First-principles data

- ordered Mg₃PdAl₀.₅Ga₀.₅ [Pmm2, orthorhombic]: optB88-vdW average DOS within approximately ±0.4 eV of the Fermi level 0.364 states/eV per atom